DFT results

Formula; Space group; Theory; Result; experimental value
LiRaP; Pnma; r2SCAN+rVV10 shifted to the HSE06 gap; "calculated E_onset − E_g 0.28 eV; direct absorption onset at α = 10 μm⁻¹ 2.09 eV; direct optical absorption coefficient α at λ = 589 nm 11 per μm; ideal PCE at 0.5 μm absorber thickness (direct transitions only) 22.0 %"; -
MnNiRhSn; F-43m, #216; r²SCAN; "magnetization 0.99 T; spin polarization at E_F -55 %"; MnNiRhSn (L2_1 Heusler, Fm-3m): saturation moment per atom = 1.01 μB
Y2Pd9In; P4/mmm; r²SCAN; "EFG V_zz (Y) 0.07 ×10²¹ V/m²; (V_xx − V_yy)/V_zz at the Y site 0.00; EFG V_zz (In) -1.50 ×10²¹ V/m²; (V_xx − V_yy)/V_zz at the In site 0.00; absolute value of eQV_zz/h at the indium nucleus 28.0 MHz; highest-frequency In NQR line 4.67 MHz"; -
Na3Mg2MoO6; C2/m, #12; r2SCAN+U; average spin moment per Mo atom including induced moments 1 μB; -
Tl2Cr2TeS6; C2/m, #12; r2SCAN shifted to the HSE06 gap; "calculated E_onset − E_g 0.32 eV; direct absorption onset at α = 10 μm⁻¹ 1.57 eV; direct optical absorption coefficient α at λ = 589 nm 9.9 per μm; ideal PCE at 0.5 μm absorber thickness (direct transitions only) 23.3 %"; -
Y3Ir2PdSn3; P-62m; r²SCAN; "imaginary dielectric function ε_2 (interband only) at 3 eV 17; imaginary dielectric function ε_2 (interband only) at 5 eV 8.9"; -
Al4(P2S6)3; C2, #5; r2SCAN+rVV10; "average Bader volume per Al atom 5.0 Å³; average Bader volume per P atom 10.7 Å³; average Bader volume per S atom 27.2 Å³"; -
YRh4Zn3; P4/mmm, #123; r²SCAN; "nearest-neighbour bond length d(Rh–Zn) 2.60 Å; nearest-neighbour bond length d(Y–Rh) 2.77 Å"; -
MgZn2Al2; I4/mmm, #139; r²SCAN; "optical dielectric constant (real part, 633 nm) 2.0; imaginary relative permittivity (2nk) at 633 nm 60"; -
Ge2Se3S; Cm; r2SCAN+rVV10; enthalpy of formation -0.28 eV per atom; -
HfRuP; P-62m; r²SCAN; "absolute value of eQV_zz/h at the ruthenium nucleus 50.9 MHz; highest-frequency Ru NQR line 14.4 MHz"; -
InGaSiF6; P3m1; r2SCAN shifted to the HSE06 gap; "direct absorption onset at α = 1 μm⁻¹ 5.24 eV; calculated E_onset − E_g 0.01 eV; direct absorption onset at α = 10 μm⁻¹ 5.34 eV; direct optical absorption coefficient α at λ = 589 nm 0.00 per μm; ideal PCE at 0.5 μm absorber thickness (direct transitions only) 0.0 %"; -
La3Mg3Pt2In; P-62m; r²SCAN; density of states at the Fermi level 0.54 per eV per atom; -
CaPb4Te5; I4/mmm, #139; r2SCAN+rVV10; "average Bader volume per Ca atom 15.3 Å³; average Bader volume per Pb atom 27.5 Å³; average Bader volume per Te atom 42.7 Å³"; -
Ag2Au4In3; C2/m; r²SCAN; elastic constant C46 -3.8 GPa; -
CuV2Te2O10; P-1, #2; r²SCAN; "elastic constant C11 124 GPa; elastic constant C12 23.0 GPa; elastic constant C13 41.9 GPa; elastic constant C22 103 GPa; elastic constant C23 44.0 GPa; elastic constant C33 187 GPa"; -
Ca2Rh2ZnAl; Ibam, #72; r²SCAN; "optical dielectric constant (real part, 633 nm) -6.8; imaginary relative permittivity (2nk) at 633 nm 14"; -
Rb2N2Se; C2/c, #15; r2SCAN+rVV10; "smallest nitrogen–nitrogen separation d_min 1.10 Å; nearest-neighbour bond length d(Rb–N) 3.03 Å; nearest-neighbour bond length d(Rb–Se) 3.49 Å"; -
VW2Cr; Fm-3m, #225; r²SCAN; "unscreened Drude plasma energy 6.57 eV; lowest-energy plasmon 12.30 eV; solar energy absorption of an opaque layer 36 %; luminous transmittance T_lum for a 10 nm thin film 15 %; mean interband ε″ (800–2500 nm) 41"; -
TiCo3H; Pm-3m; r²SCAN; total magnetic moment per atom 0.37 Bohr magnetons per atom; -
TiTa2Mo; Immm; r²SCAN; volume 17.1 Å^3/atom; -
Tl2ZnPu3O12; C2/m, #12; HSE06; calculated smallest direct gap 2.58 eV; -
Hf2NbB6; P6/mmm, #191; r²SCAN; "average Bader volume per Hf atom 11.2 Å³; average Bader volume per Nb atom 12.0 Å³; average Bader volume per B atom 8.7 Å³"; -
TaPd2Au; Pmmm, #47; r²SCAN; ρλ product along the least favorable axis 11.7 ×10⁻¹⁶ Ω m²; -
Ta3S4; C2/m, #12; HSE06; magnitude of the largest Ta magnetic moment within atomic spheres 0.58 μB; -
BaSnPoO6; P312, #149; r²SCAN; volume 16.8 Å^3/atom; -
Ti2Co3Ge2; R3m, #160; r²SCAN; "unscreened Drude plasma energy 1.69 eV; lowest-energy plasmon 17.54 eV; solar energy absorption of an opaque layer 50 %; luminous transmittance T_lum for a 10 nm thin film 16 %; hyperbolic window width 0.00 eV; mean interband ε″ (800–2500 nm) 12"; -
Ho2HgO4; C2/m, #12; r²SCAN; CBM effective mass 1.20 m_0; -
Sr4Te3S; P2/c, #13; r2SCAN+rVV10; "elastic constant C11 72.3 GPa; elastic constant C12 19.9 GPa; elastic constant C13 27.6 GPa; elastic constant C22 71.8 GPa; elastic constant C23 27.5 GPa; elastic constant C33 64.2 GPa"; -
ZrTi2Pt4Sb4; I-42m; r²SCAN; "electron mass m* in the basal (ab) plane 1.7 m_0; electron mass parallel to the c-axis 0.53 m_0"; -
Mg2CdTe3; Cc, #9; r2SCAN+rVV10; "hole mass 13° off the ab-plane normal 0.72 m_0; hole effective mass m_h* at 13° from [100] 0.87 m_0; hole effective mass along [010] 0.95 m_0"; -
LiLaZn2Ge2; P-3m1, #164; r²SCAN; "imaginary dielectric function ε_2 (interband only) at 0.5 eV 21; imaginary dielectric function ε_2 (interband only) at 0.75 eV 21; imaginary dielectric function ε_2 (interband only) at 1 eV 18; imaginary dielectric function ε_2 (interband only) at 1.25 eV 19; imaginary dielectric function ε_2 (interband only) at 1.5 eV 26; imaginary dielectric function ε_2 (interband only) at 2 eV 20"; -